InGaZnO4 quenched into the amorphous state at 270 K ps⁻¹, O atom (bonded to 2 In and 1 Ga; 3.11 Å from the defect) at an O vacancy (charge +2; the missing O was bonded to 2 In and 1 Zn; nearest metals Zn at 2.0 Å, In at 2.0 Å, In at 2.6 Å, Ga at 3.1 Å and Ga at 3.2 Å) by r2SCAN (remark: such values missed their lab check; a learned potential made the glass) => quadrupole coupling C_Q of ¹⁷O 4.99 MHz, field-gradient asymmetry η 0.44
a regular O atom near the interface of amorphous SiO2 on amorphous InGaZnO4, 2.2 Å into the amorphous InGaZnO4 from interface 1, total charge +1, reaction: O-H → H on another O, sought towards the channel's middle by HISS + transition-state theory with a kT/h prefactor (remark: one path at one site in one model; not checked against measurements) => log10 of the zero-point-corrected forward rate per second (at 125 °C) 6.3, log10 of the zero-point-corrected forward rate per second (at 400 °C) 9.2
bare m-ZrO2(-111) surface, surface Zr atom (bonded to 6 O, and to F of the adsorbate; 1.3 Å below the adsorbate-free surface's top heavy atom) beside reacted HF (split into F (on Zr) and H (on O)), coverage 0.75 per nm² by HSE06 ΔSCF on r2SCAN+rVV10 geometries (remark: its lab check passed, but had no case like this; its calibration, in a metal, may not carry over; other products may be lower; less sure for a transition metal in a compound) => core-level Zr 3d5/2 binding energy (from the vacuum level of the adsorbate-free surface, calibrated to one measured line) 186.91 eV
AlNi (space group Pm-3m, #221), nitrogen atoms inserted at random interstitial positions, 2.8 per 100 lattice sites by PBEsol => typical distance from N to the nearest N 4.70 Å, typical distance from N to the nearest Al 1.95 Å, typical distance from N to the nearest Ni 1.85 Å, typical distance from Al to the nearest Al 2.81 Å, typical distance from Al to the nearest Ni 2.45 Å, typical distance from Ni to the nearest Ni 2.81 Å
indium gallium oxide (amorphous, 1 In per 2 Ga), O atom (neighbours Ga at 1.80 Å (which has 4 O), Ga at 1.87 Å (5 O), In at 2.19 Å (6 O); 2.49 Å from the defect) at an O vacancy (charge +2; the missing O was bonded to 2 In and 2 Ga; nearest metals In at 2.1 Å, Ga at 2.4 Å, Ga at 2.5 Å, In at 2.5 Å and Ga at 3.6 Å) by r2SCAN (remark: not checked against measurements; a learned potential made the glass; without the cell's charged background, about 0.2 eV higher per unit of positive charge; with the core hole its sign may differ) => initial-state O 1s binding-energy shift (relative to its element's mean in the defect-free film) 0.18 eV, initial-state O 1s binding-energy shift (relative to the same atom without the defect) 0.83 eV
the reaction cyclo[C(CH3)CH2CH2CH2CH]* → cyclo[C(CH3)CH2CH2CHCH]* + H* on Ir(211) by RPBE//rev-vdW-DF2 => activation barrier from the adsorbed reactant 0.31 eV, energy of the transition state relative to the gas-phase reactant -0.55 eV
monoclinic HfO2(010) between Pt(111) electrodes, Pt atom (bonded to 9 Pt at 2.71 to 3.12 Å and 1 Hf at 2.80 Å; 0.3 Å outside the electrode's outer plane) in a stack by r2SCAN ΔSCF (remark: atoms' shifts narrowly missed their lab check; one small model of the interface) => core-level Pt 4f binding-energy shift (relative to the mean line inside the electrode) 0.05 eV
Cu (space group Fm-3m, #225), pair of substitutional ruthenium (replacing copper) and interstitial oxygen atoms, 108-site supercell, 3.09 Å apart, sharing 3 host neighbours, O beside 6 Cu by RPBE on rescaled r2SCAN geometries (remark: not checked against measurements) => binding energy (positive if they attract) -0.121 eV
wz-GaN:Zn,Zr with 12.5% Zn and 12.5% Zr as percentages of all cation sites, stress-free, one quasi-random Ga36Zn6Zr6N48 cell by PBEsol (remark: not checked against measurements) => lattice constant a 3.251 Å, lattice constant c 5.202 Å
reaction Ti(CH3)CpCl2* + H* → TiCpCl2* + CH4* on Al-terminated γ-TiAl(110) by rev-vdW-DF2 (remark: the barrier may be far too high, as the path may not begin at the reactant's lowest pose) => Ti-C distance in the transition state (breaking bond) 2.38 Å, C-H distance in the transition state (forming bond) 1.60 Å, magnitude of the transition state's imaginary frequency (rigid slab) 645 cm-1, net Bader charge on the adsorbate in the transition state -1.25 e, zero-point correction to the forward barrier 0.07 eV
the gas-phase dissociative electron attachment e⁻ + SbF4 → SbF3 + F⁻ by B2GP-PLYP-D3(BJ)//ωB97X-D3(BJ) (remark: not checked against measurements) => thermochemical threshold energy at 0 K -1.74 eV
the gas-phase dissociative ionization e⁻ + Rh(MeCp)(C2H4) → Rh(MeCp)⁺ + C2H4 + 2 e⁻ by ωB97M-V//ωB97X-D3(BJ) (remark: not checked against measurements) => thermochemical threshold energy at 0 K 8.07 eV
a-SiOCN containing 11 at.% H (Si40O40N18C10H14 cell), reaction Si-N + HCl → Si-Cl + H-N of one molecule with one Si-N bond, at one 1.72 Å bond picked for a low transition state, with the attacked Si bonded to 1 O and 3 N, and the leaving N to 1 H and 2 Si at angles of 116° and 116° to the bond by rev-vdW-DF2 on r2SCAN+rVV10 geometries (remark: not checked against measurements; the glass is a bond-switching model) => energy of the molecule beside the bond before it reacts (relative to the free gas and the empty glass) -0.54 eV
gaseous ReO2Cl, name: chlorodioxorhenium by r2SCAN-D4//ωB97X-D3(BJ) => electronic energy of the triplet relative to the singlet 0.31 eV
AuGa2 (space group Fm-3m), r2SCAN structure by LAK => ballistic conductance per area (across the (001) plane) 0.684 ×10¹⁵ S/m², ballistic conductance per area (across the (110) plane) 0.677 ×10¹⁵ S/m², ballistic conductance per area (across the (111) plane) 0.705 ×10¹⁵ S/m²
In2O3 (amorphous), O atom (of a hydroxyl; neighbours In at 2.18 Å (which has 6 O), In at 2.23 Å (5 O), In at 2.36 Å (6 O); H at 0.984 Å; 0.98 Å from the defect) at interstitial H (charge +1; as a hydroxyl; nearest metals In at 2.5 Å, In at 2.6 Å, In at 2.9 Å, In at 3.1 Å and In at 3.3 Å), 1 eV broadening, energy scale calibrated to ZnO's measured peak by r2SCAN with a full core hole (remark: such values missed their lab check; a learned potential made the glass; the structure isn't a minimum in HSE06) => onset of the O K-edge absorption (where the cross-section reaches 0.25 Mb) 533.53 eV, centroid of the O K-edge absorption (over 528 to 548 eV) 538.89 eV, peak energy of the O K-edge absorption (1st of 2 peaks) 535.6 eV, peak energy of the O K-edge absorption (2nd of 2 peaks) 538.1 eV
h-AlN (layers fixed flat) with 25% Sc on the cation sublattice in fully substituted c-axis columns, stress-free, Al36Sc12N48 cell by HSE06 on r2SCAN+rVV10 geometries (remark: this method missed its lab check) => calculated band gap (counting any defect levels) 2.7 eV
gas-phase reaction cyclo[CH(CH3)CH2CH2CH2CH2CH2] → cyclo[C(CH3)CH2CH2CH2CH2CH2] + H by a collision-limit estimate on PBE0-D3(BJ) with Lindemann falloff (remark: not checked against measurements) => log10 of an upper bound on the rate constant in s⁻¹ (300 °C, in 100 Pa of N2) -17.6
gaseous Ti(NH3), name: amminetitanium by ωB97M-V without VV10//ωB97X-D3(BJ) (remark: not checked against measurements) => mean static electronic polarizability 22.1 Å³
ZnSe (space group F-43m), antiphase boundary on (110), after sliding sideways from the ideal structure, under 3% tensile strain along the plane's normal, counting the work against that constant stress by r2SCAN => expansion normal to the fault 0.186 Å
indium gallium oxide (amorphous, 3 In per 1 Ga), O atom (bonded to 2 In and 1 Ga; 3.81 Å from the defect) at an O vacancy (charge +2; the missing O was bonded to 2 In and 2 Ga; nearest metals In at 2.2 Å, Ga at 2.4 Å, In at 2.5 Å, Ga at 2.6 Å and Ga at 3.4 Å) by LAK on r2SCAN geometries (remark: such values missed their lab check; a learned potential made the glass; includes a lasting rearrangement of the glass) => quadrupole coupling C_Q of ¹⁷O 4.09 MHz
aqueous conversion of [CuF(H2O)5]⁺ (octahedral, doublet) to [CuF(H2O)4]⁺ (square pyramidal, doublet), balanced by liquid water by r2SCAN-D4/SMD//B3LYP-D4 with no outer waters (remark: not checked against measurements) => standard Gibbs energy change at 25 °C 2.1 kJ/mol
CSi (space group P6_3mc, #186), 4H polytype, in shear on (10-10) along [0001], other stresses relaxed by r2SCAN => stiffness of the softest long-wavelength acoustic wave (at 28% shear strain) 7.4 GPa
HfO2:Zr (antipolar Pbca, 25% of cation sites, adjacent cation planes ⊥ polar-phase b filled sequentially), stress-free, Hf24Zr8O64 cell by LDA (remark: not checked against measurements) => energy relative to the polar Pca21 phase -17.2 meV per formula unit